First-principles data

## orthorhombic LiLa4AuO8 (Cmmm), uniaxial strain ε = +4.5% along [001]
GGA-PBEsol results
mean electron effective mass: 1.19 m_e

## orthorhombic VFe6Co5 (Cmmm), under +2.25% shear between [100] and [010]
WC results
remark: doubtful
net magnetic moment: 1.93 μB/atom

## monoclinic Ni2PdCuSn4 (P2/m)
r²SCAN results
formation energy: -0.22 eV/atom

## orthorhombic ordered LaW0.5Mo0.5N3 (Pmm2)
r2SCAN+rVV10 results
volume: 13.2 Å³/atom